Computed values

| Formula | Symmetry | Theory | Remark | Magnetic moment [μB per atom] |
|---|---|---|---|---|
| ilmenite-type SnCaO$_3$ | - | r²SCAN | - | 0.00 |
| Cs$_2$O | P$\bar{3}$m1 | r2SCAN+rVV10 | - | 0.00 |
| CrNiSi2 | P4/mmm | r²SCAN | the magnetic order is undecided | 0.43 |
| Mo3BN5 | P-1 | r²SCAN | - | 0.00 |
| Zn4SiN4 | Pnma | r²SCAN | - | 0.00 |
| Rb3Cu2Br3Cl6 | R-3c | r²SCAN | - | 0.00 |
| AlCu$_9$Li$_4$As$_2$Cl$_2$ | P4mm | r²SCAN | - | 0.00 |
| In2Sn3Si2 | Cmcm | r²SCAN | - | 0.00 |